First-principles data

At the PET-OMAD-S (machine-learned potential) level, Ta₂O₅ (Cmmm, #65) (-3% strain applied along the [100] axis) shows a lowest zone-center optical phonon frequency (negative if imaginary) of 18.87 cm^-1.

According to DFT-PBE, HfZr2VN4 (P4mm) has a lattice parameter along the a axis of 3.192 angstrom, a lattice parameter c of 8.969 angstrom, a ρ_calc of 8.504 g/cm^3 and an avg. NN distance rNN of 2.174 angstrom.

At the DFT-PBE level, ordered Mg₀.₅Zn₀.₅O (Cm, #8) (chemically ordered, Cm) shows an atomic volume of 12 Å³ per atom.

According to PBE+D3(BJ), Hg₄GaVO₈ (F222, #22) (shear strain of +3.6% between the [001] and [010] directions) has an avg. NN distance rNN of 1.888 angstrom, a distance from oxygen to the closest atom in its first coordination shell of 1.722 angstrom and a maximum first-shell bond length around oxygen of 2.076 angstrom.

According to DFT (LDA), MnCl₂ (R3̄m, #166) (in the unit cell of CoCl₂) has a lowest zone-center optical phonon frequency (negative if imaginary) of 160.5 cm^-1.

According to DFT-PBE, Al₃BAs₄ (P4̄3m, #215) has a Voigt–Reuss–Hill shear modulus of 48.86 GPa, a Hill Young's modulus EH of 121.0 GPa, a stiffness matrix element C11 of 124.6 GPa, a stiffness matrix element C12 of 53.37 GPa and a stiffness matrix element C44 of 60.41 GPa.

At the GLLB-SC level, 3C-SiC (F-43m) (+2.4% uniaxial strain along [110]) shows a theoretical minimum direct band gap of 5.323 eV. In experiments on unstrained SiC (cubic, F-43m), the smallest direct gap is 6.0 eV (300 K).

At the TPSS level, VC (P6̄m2, #187) shows a theoretical band gap of 0.0 eV. When VC (NaCl type, Fm-3m) is measured, the band gap is 0 eV (a metal, no gap).

According to DFT-r2SCAN, B2 CoAl (Pm-3m) (remark: doubtful: it includes the strain energy of another functional's geometry) has a heat of formation of -0.6 eV/atom. Experimentally, it has a formation enthalpy of -26.4 kcal/mol, or -0.572 eV/atom (298 K).

At the DFT-PBE level, ZnWO4 (P2/c) (+1% biaxial strain in the (001) plane) shows a strain-induced change in total energy of 1.058 meV per atom and a mean in-plane stress (negative in compression) of 1.635 GPa.

According to DFT-PBEsol, pyrite-type RuTe₂ has a lowest zone-center optical phonon frequency (negative if imaginary) of 100.6 cm^-1.

According to DFT-r2SCAN, Zn₃P₂ (Pn3̄m, #224) has an electronic density of states near the Fermi level (within about 0.2 eV) of 0.084 states/eV per atom.

At the DFT (LDA) level, B1 CdO (remark: doubtful: it includes the strain energy of another functional's geometry) shows a heat of formation of -1.2 eV/atom. In experiments on it, the formation enthalpy is -61.7 kcal/mol, or -1.34 eV/atom (monteponite, 298 K).

At the revPBE level, a sheet of MnCoSeTe (remark: doubtful) shows a net spin moment of 0.4 Bohr magnetons per atom.

According to DFT-PBEsol, ordered Sc₀.₇₅Ga₀.₂₅N (P4/mmm, #123) (shear strain of +3.6% between the [100] and [001] directions) (remark: doubtful: the gap is so narrow that the bands may be crossed or inverted) has a theoretical band gap of 0.1 eV.

At the DFT-PBE level, MnFe₅Co (Cm, #8) shows a net spin moment of 2.1 Bohr magnetons per atom.

According to PBE+U, NaTl₂CoF₆ (P1̄, #2) has a lattice parameter along the a axis of 6.061 angstrom, a lattice parameter b of 6.069 angstrom and a lattice parameter c of 10.46 angstrom.

According to WC, V₂O₂Se (I4₁md, #109) has a net spin moment of 0.5 Bohr magnetons per atom.

According to DFT (LDA), In2Ga2Sb3F3 (R3) has a ρ_calc of 6.188 g/cm^3, an avg. NN distance rNN of 2.376 angstrom, a lattice parameter along the a axis of 6.232 angstrom, a lattice parameter c of 18.94 angstrom and a Sb-site bond length averaged over the 4 nearest neighbours of 2.959 angstrom.

According to DFT (LDA), Cs2Zn3ZrF12 (R-3m) (+3.6% biaxial strain in the (0001) plane) has a mean in-plane stress (negative in compression) of 3.682 GPa.

According to DFT-PBE, EuMnO2 (R-3m) (-1% biaxial strain in the (0001) plane) (remark: not the ground state) has a strain component in the direction normal to (0001) of 0.916 %.

At the DFT-PBE level, B20 CoSi (P2₁3, #198) (under uniaxial strain of +2% in the [001] direction, other dimensions fixed) shows an avg. NN distance rNN of 2.327 angstrom, a distance from cobalt to the closest atom in its first coordination shell of 2.327 angstrom and a maximum first-shell bond length around cobalt of 2.757 angstrom.

According to SevenNet-0 (machine-learned potential), AlB2-type TiB2 (P6/mmm) (-3% biaxial strain in the (11-20) plane) has a strain-induced change in total energy of 22.66 meV per atom and a mean in-plane stress (negative in compression) of -14.80 GPa.

At the DFT (LDA) level, a sheet of PbO (in-plane εxx = εyy = +1%) shows a lowest zone-center optical phonon frequency (negative if imaginary) of 82.60 cm^-1.